First-principles data

Calculations on Ti₄CN₃ [R-3m] with PET-OMAD-S (machine-learned potential) yield a formation energy from the elements of -1.73 eV atom⁻¹.
Calculations on Heusler MnIr₂Ga with MS-B86bl yield a formation energy from the elements of -0.42 eV atom⁻¹.
With PET-OMAD-S (machine-learned potential), we obtain for Mg₂Hg₄Se₃S₃ [P1] a formation energy from the elements of -0.57 eV atom⁻¹.
Calculations on MgLaSn2 [P4/mmm] with MACE-MPA-0 (machine-learned potential) yield a formation energy from the elements of -0.57 eV atom⁻¹.
With optB88-vdW, we obtain for La3Zn2Ga [P4/mmm] (remark: doubtful: it includes the strain energy of another functional's geometry) a formation energy from the elements of -0.43 eV atom⁻¹.
With r2SCAN+rVV10, we obtain for MgYRh4 [F-43m] a formation energy from the elements of -0.55 eV atom⁻¹.
With r²SCAN, we obtain for Sn₂GeSiO₈ [Cmmm] a formation energy from the elements of -2.05 eV atom⁻¹.
With r2SCAN+D3(BJ), we obtain for Zn₈S₅Te₃ [P3m1] a formation energy from the elements of -0.77 eV atom⁻¹.
Calculations on Sr2AuAs [Fm-3m] with vdW-DF yield a formation energy from the elements of -1.16 eV atom⁻¹.
With GGA-PBEsol, we obtain for RbCs₂OCl [P4/mbm] a formation energy from the elements of -1.39 eV atom⁻¹.
With GGA-PBEsol, we obtain for Zr₃Ag₂PdAl₃ [P-62m] a formation energy from the elements of -0.48 eV atom⁻¹.
Calculations on Zr₂InZn [P4/mmm] with SG4 yield a formation energy from the elements of -0.33 eV atom⁻¹.
Calculations on Rb2NbSeBr3F2 [Fmm2] with HSE yield a formation energy from the elements of -1.99 eV atom⁻¹.
With SCAN+rVV10, we obtain for GdScO₂ [R-3m] a formation energy from the elements of -3.15 eV atom⁻¹.
Calculations on Nb2Cu3Ag [P-6m2] with r²SCAN yield a formation energy from the elements of 0.09 eV atom⁻¹.
With GGA-PBEsol, we obtain for Hf₄AuGeC₂ [P-6m2] a formation energy from the elements of -0.83 eV atom⁻¹.
Calculations on NaICl₂ [P6₃/mmc] with GGA-PBEsol yield a formation energy from the elements of -1.09 eV atom⁻¹.
With GGA-PBEsol, we obtain for In₄NP₂As [Pmm2] a formation energy from the elements of -0.07 eV atom⁻¹.
Calculations on LaFe₂SbAs [Cmcm] with GGA-PBEsol yield a formation energy from the elements of -0.51 eV atom⁻¹.
Calculations on NaReCl₆ [R-3] with MS-B86bl (remark: doubtful: it includes the strain energy of another functional's geometry) yield a formation energy from the elements of -0.75 eV atom⁻¹.
Calculations on ZnScZr₂ [P4mm] with r²SCAN yield a formation energy from the elements of -0.17 eV atom⁻¹.
With PET-OMat-S (machine-learned potential), we obtain for HgMgSe₂ [Pmc2₁] a formation energy from the elements of -0.71 eV atom⁻¹.
With HSE, we obtain for Ti₅Mo₃ [Cmmm] a formation energy from the elements of 0.00 eV atom⁻¹.
Calculations on Ba₂SrCaAg [P4/mmm] with r2SCAN+SOC yield a formation energy from the elements of -0.07 eV atom⁻¹.